{"compound": "TiPdNi4", "space_group": "F-43m", "system": "Au substituting for Pd, 1 in 4", "method": "DFT (LDA)", "mean density of states in a window of roughly ±0.4 eV centred on EF [states/eV per atom]": 1.061}
{"compound": "Rh2Pt", "space_group": "I4/mmm", "method": "DFT-PBEsol", "mean density of states in a window of roughly ±0.4 eV centred on EF [states/eV per atom]": 1.506}